{"formula": "clean Pt(111)", "case": "reaction [C6H15O3Si]* + MoO2Cl2 → Cl* + [C6H15O3Si]MoO2Cl* at a full inhibitor layer of trimethoxy(propyl)silane (bound by Si(nPr)(OMe)3 → SiC6H15O3* + ½ H2; 1.8 per nm²), simulation cell cross-section 1.67 nm²", "xc": "r2SCAN+rVV10", "remark": "not checked against measurements", "energy of the adsorbed products relative to the separated reactants [eV]": -1.20}
{"formula": "the reaction CH3I* → CH3* + I* on Si-terminated MnP-type RhSi(011) (axes b < a < c)", "xc": "optB88-vdW//rev-vdW-DF2", "remark": "not checked against measurements", "energy of reaction with all species adsorbed separately [eV]": -1.60}
{"formula": "OH-terminated amorphous Al2O3 (7.2 OH nm⁻²)", "case": "reaction iPrOH → OiPr* + H* (by O-H scission; iPrOH = isopropanol), simulation cell cross-section 1.11 nm²", "xc": "ωB97M-V//r2SCAN+rVV10", "remark": "not checked against measurements; one patch of a glass that a learned potential made; the product is barely a minimum; the slab has a lower form", "energy of the adsorbed products relative to the separated reactants [eV]": -0.61}
{"formula": "AlN(0001), with NH2 on three in four of the top Al atoms and NH3 on the rest", "case": "reaction N-H* + Ru(C6H6)(chd) → N-Ru(chd)(C6H6·H)* (Ru(C6H6)(chd) = (benzene)(1,3-cyclohexadiene)ruthenium), 1.00 nm² cell", "xc": "optB88-vdW//r2SCAN+rVV10", "remark": "not checked against measurements; the polar slab has an unscreened field", "energy of the adsorbed products relative to the separated reactants [eV]": 1.69}
{"formula": "clean Mo(110)", "case": "reaction aniline → NHPh* + H* (by N-H scission), simulation cell cross-section 1.12 nm²", "xc": "optB88-vdW//r2SCAN+rVV10", "remark": "not checked against measurements", "ΔEr for forming the adsorbed products from the non-interacting reactants, with the surface annealed [eV]": -3.16}
{"formula": "OH-terminated amorphous InGaZnO4 (6.9 OH nm⁻²)", "case": "reaction HfCl4 → HfCl3* + Cl* at a full inhibitor layer of (dimethylamino)trimethylsilane (bound by SiMe3(NMe2) + H* → SiC3H9* + C2H7N; 3.4 per nm²), less one molecule per cell,, simulation cell cross-section 1.16 nm²", "xc": "r2SCAN+rVV10", "remark": "not checked against measurements; one patch of a glass that a learned potential made; the slab has a lower form", "energy of the adsorbed products relative to the separated reactants [eV]": -1.99}
{"formula": "the reaction RuO(C2H5)F3* + H* → RuOF3* + C2H6* on Ru(0001)", "xc": "optB88-vdW//rev-vdW-DF2", "remark": "this method puts whole depositions too far uphill", "energy of reaction with all species adsorbed separately [eV]": -0.02}
{"formula": "reaction Ir(acac)(CO)* → Ir(acac)* + CO* on Ir(211)", "case": "acac: acetylacetonate", "xc": "r2SCAN+rVV10//rev-vdW-DF2", "remark": "this method puts whole depositions too far uphill", "energy of reaction with all species adsorbed separately [eV]": -0.43}
{"formula": "surface reaction CH3N(C)CH2CN(CH2)CH3* + O* ⟶ CH3N(C)CH2CN(CH)CH3* + OH* on the Ni(111) slab", "xc": "RPBE//rev-vdW-DF2", "remark": "not checked against measurements", "energy of reaction with all species adsorbed separately [eV]": 0.21}
{"formula": "otherwise clean Si(001)-2×1, with its top layer of Ge", "case": "reaction In(CH3)2* → InCH3* + CH3* (decomposition of an adsorbed fragment; the group's CH3 moves to a surface Ge atom that is three or more bonds from its site, and its In atom bonds to a surface Ge atom that is two bonds from its site) at the two atoms of one dimer (Ge-In(CH3)2 and Ge-CH3), 2.36 nm² cell", "xc": "HSE06-D3(BJ)//r2SCAN+rVV10", "remark": "not checked against measurements", "E_rxn to the product, at the best site located [eV]": -0.80}
{"formula": "SiH2F* → SiH2* + F* on the Si-terminated NiSi2(111) surface", "xc": "optB88-vdW//rev-vdW-DF2", "remark": "not checked against measurements", "energy of reaction with all species adsorbed separately [eV]": -0.03}
{"formula": "the reaction SiI2CH2CHCH2* → SiICH2CHCH2* + I* on Ni-terminated δ-Ni2Si(100) (axes b < a < c)", "xc": "optB88-vdW//rev-vdW-DF2", "remark": "not checked against measurements", "energy of reaction with all species adsorbed separately [eV]": -0.28}
{"formula": "F-terminated Si(111) with one F per top-layer Si atom", "case": "etch step (*Si)2SiF2 + HF(g) → (*Si)SiF3 + *SiH (HF breaking the Si-Si back bond; once the site has reacted with 1 F2), 1.15 nm^2 surface supercell", "xc": "HSE06-D3(BJ)//r2SCAN+rVV10", "remark": "not checked against measurements; an adsorbed atom starts beneath the surface; other bonds change too", "reaction energy ΔEr from the isolated reactants to the product [eV]": -0.96}
{"formula": "elementary step SiCl2N(CH3)2* + * → N(CH3)2* + SiCl2* on tetragonal WSi2(112) with Si termination", "xc": "optB88-vdW//rev-vdW-DF2", "remark": "not checked against measurements", "energy of reaction with all species adsorbed separately [eV]": 0.14}
{"formula": "amorphous HfO2 with 6.7 OH per square nanometre, following O-H* + MoO2Cl2 → O-MoO2Cl* + HCl", "case": "reaction MoO2Cl* + H2 → MoHO2* + HCl, simulation cell cross-section 1.19 nm²", "xc": "optB88-vdW//r2SCAN+rVV10", "remark": "not checked against measurements; one patch of a glass that a learned potential made; the gaseous product is hardly bound there", "energy of the adsorbed products relative to the separated reactants [eV]": 1.27}
{"formula": "CH3N(CH)CH(a) → CH3NCH(a) + CH(a), RhAl(110), Al/Rh termination", "xc": "RPBE//rev-vdW-DF2", "remark": "not checked against measurements", "energy of reaction with all species adsorbed separately [eV]": 0.03}
{"formula": "β-Si3N4(0001) surface with OH and NH densities of 6.0 and 6.0 nm⁻², respectively", "case": "reaction O-H* + HfCp(NMe2)3 → O-Hf(NMe2)3* + CpH (HfCp(NMe2)3 = (cyclopentadienyl)tris(dimethylamido)hafnium), simulation cell cross-section 1.50 nm²", "xc": "ωB97M-V//r2SCAN+rVV10", "remark": "not checked against measurements; the slab has a lower form", "reaction energy from the separated reactants to the separated products [eV]": -0.72}
{"formula": "α-cristobalite SiO2(101) slab terminated by 4.9 single Si–OH groups per nm² of surface", "case": "etch step (*O)2SnF2 + HF(g) + H2O(g) → (*O)SnF3···*OH + H2O(g) (HF adding across the Sn-O back bond, with H2O as the proton's relay; once the site has reacted with 1 HF; Sn in place of the reacting Si atom; the site also has a dative bond to *OH), supercell cross-section 1.63 nm²", "xc": "RPBE//r2SCAN+rVV10", "remark": "not checked against measurements; the product is barely a minimum", "adsorbed product complex energy with respect to the isolated reactants [eV]": -0.30, "desorption energy of the gas-phase product [eV]": -0.15}
{"formula": "CH3CH(CH3)OH(a) → CH3CH(CH3)O(a) + H(a) on the Cu(111) facet", "xc": "RPBE//rev-vdW-DF2", "remark": "not checked against measurements", "energy of reaction with all species adsorbed separately [eV]": 0.24}
{"formula": "reaction RhO(chd)* → Rh(chd)* + O* on Rh(111)", "case": "chd: 1,3-cyclohexadiene", "xc": "r2SCAN+rVV10//rev-vdW-DF2", "remark": "this method puts whole depositions too far uphill; the slab's lower magnetic state isn't used", "energy of reaction with all species adsorbed separately [eV]": -0.11}
{"formula": "reaction Ti(N(CH3)2)2* → Ti(CH3NCH2)(N(CH3)2)* + H* on Si-terminated TiSi(210) (axes b < c < a)", "xc": "optB88-vdW//rev-vdW-DF2", "remark": "this method puts whole depositions too far uphill", "energy of reaction with all species adsorbed separately [eV]": 0.11}
{"formula": "iodine loss from Al(CH3CH(CH2)CH3)3I* to give Al(CH3CH(CH2)CH3)3* and I* on aluminum-terminated θ-CuAl2(001)", "xc": "optB88-vdW//rev-vdW-DF2", "remark": "this method puts whole depositions too far uphill", "energy of reaction with all species adsorbed separately [eV]": 0.04}
{"formula": "OH-terminated amorphous Ta2O5 (4.7 OH nm⁻²)", "case": "reaction Ru(tmm)(CO)3 → Ru(tmm)(CO)2* + CO (Ru(tmm)(CO)3 = tricarbonyl(trimethylenemethane)ruthenium) at a full inhibitor layer of butanethiol (bound by BuSH + OH* → C4H9S* + H2O; 3.1 per nm²), simulation cell cross-section 1.27 nm²", "xc": "r2SCAN+rVV10", "remark": "not checked against measurements; one patch of a glass that a learned potential made; the slab has a lower form", "energy of the adsorbed products relative to the separated reactants [eV]": 0.98, "reaction energy from the separated reactants to the separated products [eV]": 1.00}
{"formula": "clean W(110)", "case": "reaction HfCl4 → HfCl3* + Cl* at a full inhibitor layer of butanethiol (bound by BuSH → C4H9* + S* + ½ H2; 2.7 per nm²), less one molecule per cell,, simulation cell cross-section 1.48 nm²", "xc": "r2SCAN+rVV10", "remark": "not checked against measurements", "energy of the adsorbed products relative to the separated reactants [eV]": -2.66}
{"formula": "Ti(NH)I(a) → Ti(NH)(a) + I(a) on TiN(100)-N/Ti", "xc": "r2SCAN+rVV10//rev-vdW-DF2", "remark": "this method puts whole depositions too far uphill", "energy of reaction with all species adsorbed separately [eV]": 1.42}
{"formula": "surface dissociation of adsorbed Si2 to 2 adsorbed Si atoms on the aluminum-terminated (110) facet of Al3Ta", "xc": "r2SCAN+rVV10//rev-vdW-DF2", "remark": "not checked against measurements", "energy of reaction with all species adsorbed separately [eV]": 0.69}
{"formula": "the reaction TaI* + H* → Ta* + HI* on Si-terminated TaSi2(10-12)", "xc": "optB88-vdW//rev-vdW-DF2", "remark": "this method puts whole depositions too far uphill", "energy of reaction with all species adsorbed separately [eV]": 2.64}
{"formula": "dissociation step Mo(HF)NF4(ad) → MoNF4(ad) + HF(ad) on β-Mo2N(001) with mixed Mo/N termination", "xc": "r2SCAN+rVV10//rev-vdW-DF2", "remark": "this method puts whole depositions too far uphill; may include the slab's own magnetism", "energy of reaction with all species adsorbed separately [eV]": -1.09}
{"formula": "the reaction SiHOC(CH3)(CHC(CH3)(O))* → acac* + SiH* on Co/Si-terminated CoSi(100)", "case": "acac: acetylacetonate", "xc": "optB88-vdW//rev-vdW-DF2", "remark": "not checked against measurements", "energy of reaction with all species adsorbed separately [eV]": 0.41}
{"formula": "Co(0001) surface reaction iPr-MeAMD(ad) + H2O(ad) → H(iPr-MeAMD)(ad) + OH(ad)", "case": "HiPr-amd: N,N'-diisopropylacetamidine, iPr-amd: N,N'-diisopropylacetamidinate", "xc": "rev-vdW-DF2", "remark": "not checked against measurements", "energy of reaction with all species adsorbed separately [eV]": -0.31}
{"formula": "the reaction Si2H6* → 2 SiH3* on Si-terminated CoSi2(111) precovered with 1.8 PF3 per nm²", "case": "1.12 nm² cell", "xc": "r2SCAN+rVV10//rev-vdW-DF2", "remark": "not checked against measurements", "energy of reaction with all species adsorbed separately [eV]": -1.73}
{"formula": "the reaction H2* → 2 H* on Al/Sc-terminated Al3Sc(111)", "xc": "r2SCAN+rVV10//rev-vdW-DF2", "remark": "not checked against measurements", "energy of reaction with all species adsorbed separately [eV]": -0.71}